Calculated properties

| Formula | Space group | System | measured | Theory | Work function [eV] |
|---|---|---|---|---|---|
| CrB-type CaSi | Cmcm | (001) surface, ending in half a plane of CaSi over CaSi | - | r²SCAN | 3.28 |
| AlIn$_3$Sc$_4$(0 0 1) surface | P4/mmm, tetragonal | terminated by Sc over Al | - | r²SCAN | 3.70 |
| IrRu$_3$Y$_2$(0001) surface | P6$_3$/mmc, hexagonal | terminated by Ir over Y | - | r²SCAN | 3.13 |
| LaRhSn$_2$(1 5 0) surface | Cmcm, orthorhombic | terminated by 2 Rh over Sn | - | r²SCAN | 3.87 |
| RuO2 | Pa-3 | (100) surface, ending in O over Ru | RuO2 (P42/mnm): work function = 4.8 eV | r²SCAN | 5.21 |
| Al$_8$Sc$_3$Zr(0001) surface | R3m, rhombohedral | terminated by Sc over Al, Sc, 3 Al and Sc | - | r²SCAN | 3.59 |
| B$_3$Ti$_2$(1 1 0) surface | Cmcm, orthorhombic | terminated by Ti over Ti and B | - | r²SCAN | 3.98 |
| NiO$_4$Zn$_2$(0 1 1) surface | Imma, orthorhombic | terminated by Ni over Zn | - | r²SCAN | 3.74 |
| CoIr$_3$(0 0 1) surface | C2/m, monoclinic | terminated by half a plane of Co over Ir | - | r²SCAN | 4.75 |
| Ir$_3$La(10-11) surface | R-3m, rhombohedral | terminated by La over Ir | - | r²SCAN | 2.70 |
| Cl$_2$Cu$_3$O$_4$Sr$_2$(1 1 2) surface | I4/mmm, tetragonal | terminated by Sr over CuO$_2$Cl$_2$ | - | r²SCAN | 3.38 |
| Pt$_3$RhY$_4$(0 0 1) surface | Pmm2, orthorhombic | terminated by Y over Pt and Pt | - | r²SCAN | 2.96 |
| Ho$_2$InPd$_2$(1 0 0) surface | P4/mbm, tetragonal | terminated by Pd over Ho | - | r²SCAN | 3.73 |
| C$_4$MoTa$_4$(0 0 1) surface | I4/m, tetragonal | terminated by C4MoTa4 over C4MoTa4 | - | r²SCAN | 3.72 |
| Sc$_2$Te$_4$Y(1 0 0) surface | C2/m, monoclinic | terminated by half a plane of Y over Te | - | r²SCAN+rVV10 | 2.55 |
| BCoW(0 0 1) surface | Pnma, orthorhombic | terminated by Co over B | - | r²SCAN | 4.68 |
| Ir$_2$LaTi$_2$(1 0 1) surface | I4/mmm, tetragonal | terminated by half a plane of La over Ti | - | r²SCAN | 2.93 |
| Ge$_4$In$_6$Y$_{11}$(1 0 1) surface | I4/mmm, tetragonal | terminated by 2 Y over 2 In | - | r²SCAN | 3.31 |
| AgCr$_2$Te$_4$(1 1 0) surface | Fd-3m, cubic | terminated by half a plane of Te over Cr | - | r²SCAN+rVV10 | 4.76 |
| MnNbVSe4 | Cm | (20-1) surface, ending in Se over Se and V | - | r²SCAN | 4.99 |
| CuLaPd(10-11) surface | P-6m2, hexagonal | terminated by Pd over La | - | r²SCAN | 3.11 |
| C$_3$V$_2$Zr$_2$(3 1 -1) surface | C2/m, monoclinic | terminated by V over Zr$_2$C$_3$ | - | r²SCAN | 3.84 |
| GeSbV$_6$(1 1 1) surface | Pm-3, cubic | terminated by half a plane of Ge over 3 V | - | r²SCAN | 4.04 |
| Ga$_2$La$_5$Ni(0 1 0) surface | Pbam, orthorhombic | terminated by La over LaNi | - | r²SCAN | 2.85 |
| Cu$_2$InLa$_2$(1 0 0) surface | P4/mbm, tetragonal | terminated by La over Cu | - | r²SCAN | 2.67 |
| MgNb$_2$S$_4$(0 1 0) surface | Pnnm, orthorhombic | terminated by half a plane of Mg over 2 S | - | r²SCAN | 2.48 |
| As$_2$W(2 0 -1) surface | C2/m, monoclinic | terminated by As over As and W | - | r²SCAN | 5.09 |
| CeNi4Si | Cmmm | (010) surface, ending in Ni over 2 Ni | - | r²SCAN | 4.95 |
| AlB$_2$Rh$_5$Sc$_2$(2 1 0) surface | P4/mbm, tetragonal | terminated by Sc over 2 Rh (out of Rh$_3$Al) and Sc | - | r²SCAN | 4.22 |
| Ta4Nb5In | P4/mmm | (100) surface, ending in Ta4In over 5 Nb | - | r²SCAN | 3.54 |
| Heusler AlPd$_2$Zr(1 0 0) surface | Fm-3m, cubic | terminated by half a plane of Pd over ZrAl | - | r²SCAN | 4.20 |
| Y2Ni12P7 | P-6 | (11-20) surface, ending in Ni over YP (out of Y2P), Ni, NiP and Ni2P | - | r²SCAN | 4.04 |